| compound | space group | method | remark | result |
|---|---|---|---|---|
| CsPaH₂Br₈ | P1̄, no. 2 | r2SCAN+rVV10 shifted to the HSE06 gap | - | optical absorption edge at 1 μm⁻¹ (direct transitions only) 3.68 eV; calculated blueshift of the absorption onset from the bandgap 0.24 eV; optical absorption edge at 10 μm⁻¹ (direct transitions only) 3.78 eV; α_dir(589 nm) 0.00 per μm; theoretical maximum power conversion efficiency of a 0.5 μm thick solar cell from direct absorption 0.8 % |
| Ba₂CeNbO₆ | C2/m, no. 12 | r2SCAN+U | - | Pugh ratio (K/G) 2.92; compressional wave velocity 5.54 km/s; transverse sound velocity 2.69 km/s; average sound speed v_avg 3.02 km/s; Debye temperature 357 K; minimal lattice thermal conductivity (k_min) 0.96 W m-1 K-1 |
| La₂MnNiSi₄ | Amm2, no. 38 | r²SCAN | - | mean Mn spin moment together with the spin it induces in its surroundings 3.75 μ_B |
| NaTlOsF₆ | P312, no. 149 | r2SCAN shifted to the HSE06 gap | - | calculated blueshift of the absorption onset from the bandgap 0.05 eV; optical absorption edge at 10 μm⁻¹ (direct transitions only) 5.28 eV; α_dir(589 nm) 0.00 per μm; theoretical maximum power conversion efficiency of a 0.5 μm thick solar cell from direct absorption 4.0 % |
| La2Rh2Cu | Immm | r²SCAN | - | DOS(EF) 0.60 per eV per atom |
| Sr₃RhCu | P2₁/m, no. 11 | r²SCAN | - | (ρλ)_max (worst transport axis) 49.9 ×10⁻¹⁶ Ω m² |
| Sr₆Sb₃O₂ | I4/mmm, no. 139 | r2SCAN+rVV10 | - | formation energy per atom -1.87 eV/atom |
| Pb₂ZnFeO₆ | R3, no. 146 | r2SCAN+U | - | elastic constant C15 0.3 GPa |
| NiPtTe₄ | P2/m, no. 10 | r2SCAN+rVV10 | - | average Bader volume per Ni atom 12.8 Å3; average Bader volume per Pt atom 20.7 Å3; average Bader volume per Te atom 27.3 Å3 |
| La2Bi2Ti3O12 | Fmm2 | r²SCAN | - | pressure coefficient of the band gap dE_g/dP -8.3 meV/GPa; calculated band gap volume deformation potential 0.81 eV; bulk modulus (K) 97.3 GPa |
| ZrMnZn₁₁ | C2/m, no. 12 | r²SCAN | - | elastic constant C11 152 GPa; elastic constant C12 77.1 GPa; elastic constant C13 59.1 GPa; elastic constant C22 160 GPa; elastic constant C23 88.6 GPa; elastic constant C33 178 GPa |
| Ti4GaSnN2 | P-6m2 | r²SCAN | - | average Bader volume per Ti atom 9.9 Å3; average Bader volume per Ga atom 21.4 Å3; average Bader volume per Sn atom 24.2 Å3; average Bader volume per N atom 11.7 Å3 |
| K4PaPu3S8 | R-3m | r2SCAN+rVV10 | - | (ρλ)_max (worst transport axis) 329 ×10⁻¹⁶ Ω m²; current spin polarization 100 % |
| MnCoIrSi | F-43m | r²SCAN | - | shear modulus G 95.6 GPa; elastic modulus 253 GPa; Poisson ratio (ν) 0.32; calculated density 11.2 g cm⁻³; bulk modulus (K) 241 GPa; universal anisotropy 0.67 |
| RbFe₂I₈ | C2/m, no. 12 | r2SCAN+U+rVV10 | - | net magnetic moment μ 0.00 Bohr magnetons per atom |
| Zr6CoRh2 | Amm2 | r²SCAN | - | imaginary dielectric function ε2 (interband only) at 0.5 eV 99; imaginary dielectric function ε2 (interband only) at 0.75 eV 72; imaginary dielectric function ε2 (interband only) at 1 eV 58; imaginary dielectric function ε2 (interband only) at 1.25 eV 40; imaginary dielectric function ε2 (interband only) at 1.5 eV 32; imaginary dielectric function ε2 (interband only) at 2 eV 21 |
| La2NiIrO6 | P-1 | HSE06 | - | calculated electronic band gap 1.51 eV |
| La₂ZnGa₃Al₄ | P4̄m2, no. 115 | r²SCAN | - | EFG Vzz (La) 3.59 ×10²¹ V/m²; asymmetry parameter of the electric field gradient at La 0.65; magnitude of the La quadrupole coupling constant 17.9 MHz; highest ν_NQR(La) 3.66 MHz; EFG Vzz (Zn) -5.44 ×10²¹ V/m²; asymmetry parameter of the electric field gradient at Zn 0.00 |
| TlHg₂InBr₄ | P1, no. 1 | r2SCAN+rVV10 | - | intralayer electron effective mass 0.55 m0; m*_DOS (electrons) 1.3 m0; effective density of states for electrons at T = 300 K 3.8e+19 per cm³; CB1–CB2 separation 0.24 eV; effective mass of holes 0.88 m0; in-plane hole mass 0.74 m0 |
| LaPt₄Sn₂ | I4/mcm, no. 140 | r²SCAN | - | (ρλ)_max (worst transport axis) 25.7 ×10⁻¹⁶ Ω m² |
| Ag₃HgVO₄ | P1, no. 1 | r2SCAN+U | - | V–O nearest-neighbor distance 1.72 angstrom; Ag–O nearest-neighbor distance 2.29 angstrom; Hg–O nearest-neighbor distance 2.40 angstrom |
| VPd₄Pt₄ | I4/mmm, no. 139 | r²SCAN | - | elastic constant C11 345 GPa; elastic constant C12 147 GPa; elastic constant C13 198 GPa; elastic constant C33 296 GPa; elastic constant C44 99.8 GPa; elastic constant C66 45.5 GPa |
| K₂Ca₂IrO₆ | C2/m, no. 12 | HSE06 | - | calculated direct gap Eg^dir 2.45 eV |
| La₂ScTiS₆ | P2₁/c, no. 14 | r²SCAN | - | elastic constant C44 49.4 GPa; elastic constant C55 31.8 GPa; elastic constant C66 40.1 GPa; elastic constant C15 3.4 GPa; elastic constant C25 1.9 GPa; elastic constant C35 -3.3 GPa |
| Ag₄Zn₂Al | Cmmm, no. 65 | r²SCAN | - | B0 95 GPa |
| Ni₁₅RhGe₄ | P4/mmm, no. 123 | r²SCAN | - | Ni 3d partial density of states at the Fermi level per eV per Ni atom 0.78; Rh 4d partial density of states at the Fermi level per eV per Rh atom 0.85; Ge 4s partial density of states at the Fermi level per eV per Ge atom 0.025; Ge 4p partial density of states at the Fermi level per eV per Ge atom 0.13 |
| LiB(OH)₄ | Pbca, no. 61 | r²SCAN | - | B0 41 GPa |
| SrGeMoO₅ | C2/c, no. 15 | r2SCAN+U | elastically unstable | elastic constant C44 -0.5 GPa; elastic constant C55 83.0 GPa; elastic constant C66 38.7 GPa; elastic constant C15 44.0 GPa; elastic constant C25 18.9 GPa; elastic constant C35 -27.4 GPa |
| RbPdPS₄ | I4/mcm, no. 140 | r2SCAN + spin-orbit coupling | - | r2SCAN band gap with spin-orbit coupling 1.63 eV |
| Sr₂Pd₂₁As₆ | Fm3̄m, no. 225 | r²SCAN | - | Pd–As nearest-neighbor distance 2.42 angstrom; dNN(Pd–Pd) 2.69 angstrom; Sr–Pd nearest-neighbor distance 2.95 angstrom |
| Mg₂ZnAl₂ | C2/c, no. 15 | r²SCAN | - | (ρλ)_max (worst transport axis) 19.6 ×10⁻¹⁶ Ω m² |
| MoRuB | Pnma, no. 62 | r²SCAN | - | formation energy per atom -0.28 eV/atom |